Simulation summary

A 2D sheet of NbWZrS6 was studied in r²SCAN (remark: doubtful: it includes the strain energy of another functional's geometry), where its ΔHf equals -1.16 eV/atom.

RbAgI2 (space group P-3m1) was studied in PBE+D3(BJ), where its ΔHf equals -1.06 eV/atom.

ordered PbS0.75Se0.25 (space group R-3m) was studied in PET-OMAD-S (machine-learned potential), where its ΔHf equals -0.54 eV/atom.

Within PW91, ordered Hf0.5Ti0.5S2 (space group P-4m2) (remark: doubtful: it includes the strain energy of another functional's geometry) is found to have a ΔHf of -1.14 eV/atom.

Ag6InSn (space group P4/mmm) was studied in PET-OMat-S (machine-learned potential), where its ΔHf equals -0.02 eV/atom.

Hf2Mo2C3N (space group R3m) was studied in LDA, where its ΔHf equals -0.77 eV/atom.

Within PBE, W6CoPt (space group P4/mmm) (remark: doubtful: it includes the strain energy of another functional's geometry) is found to have a ΔHf of 0.15 eV/atom.

Measurements on AlN (P63mc) find a formation enthalpy of -75 kcal/mol (298 K). AlN (space group F-43m) was studied in PET-OMat-S+D3(BJ) (machine-learned potential), where its ΔHf equals -1.54 eV/atom.

Within LDA, Mn2AlB2 MAB phase (space group Cmmm) (remark: doubtful: it includes the strain energy of another functional's geometry) is found to have a ΔHf of -0.51 eV/atom.

ordered Sn0.5Si1.5GeC (space group P3m1) was studied in PET-OMat-S (machine-learned potential) (remark: doubtful: it includes the strain energy of another functional's geometry), where its ΔHf equals 0.20 eV/atom.

Measurements on NbC (Fm-3m) find a formation enthalpy of -138.2 kJ/mol (NaCl type). Within SevenNet-l3i5 (machine-learned potential), rock salt NbC is found to have a ΔHf of -0.53 eV/atom.

GaBAs2 (space group R3m) was studied in PET-MAD-S 1.6 (machine-learned potential), where its ΔHf equals -0.07 eV/atom.

Within PBEsol, Al2NP (space group P3m1) is found to have a ΔHf of -0.71 eV/atom.

Within PBEsol, SnSi4CGe4 (space group R3m) is found to have a ΔHf of 0.34 eV/atom.

BiNbP2I2 (space group P2/m) was studied in LDA (remark: doubtful: it includes the strain energy of another functional's geometry), where its ΔHf equals -0.14 eV/atom.

Within LAK, ordered CdS0.25Se0.25Te0.5 (space group P3m1) (P3m1 configuration, 10% heteroatomic pairs) (remark: doubtful: it includes the strain energy of another functional's geometry) is found to have a ΔHf of -0.71 eV/atom.

Within r²SCAN, Cd5MgS5Se (space group P31m) is found to have a ΔHf of -0.95 eV/atom.

Within PBEsol, AgCo3 (space group Pm-3m) (remark: doubtful: it includes the strain energy of another functional's geometry) is found to have a ΔHf of 0.37 eV/atom.

Within rev-vdW-DF2, FeI3 (space group P6_3/mcm) is found to have a ΔHf of -0.41 eV/atom.

Within PET-MAD-S 1.6 (machine-learned potential), HfTiNb2N4 (space group Pmm2) is found to have a ΔHf of -1.65 eV/atom.

Within PBE+rVV10L, Ta4C3Si (space group P6_3/mmc) (remark: doubtful: it includes the strain energy of another functional's geometry) is found to have a ΔHf of -0.61 eV/atom.

TiNb2Mo5 (space group Cm) was studied in LDA (remark: doubtful: it includes the strain energy of another functional's geometry), where its ΔHf equals -0.10 eV/atom.

CaCdGeP2 (space group P63mc) was studied in PBEsol, where its ΔHf equals -0.44 eV/atom.

Within PBE+U, PdBi2MnO6 (space group C2/c) is found to have a ΔHf of -1.50 eV/atom.